Crystal & Method & Remark & log₁₀ of the desorption rate coefficient in s⁻¹ at 200 °C & log₁₀ of the desorption rate coefficient in s⁻¹ at 300 °C & log₁₀ of the desorption rate coefficient in s⁻¹ at 400 °C \\
\hline
cyclo[CH(CH2CH3)CH2CH2CH2CH2CH2] adsorbed on Mo(110) & detailed balance with unit sticking on rev-vdW-DF2 & this method missed its lab check on binding energies & 7.7 & 9.2 & 10.3 \\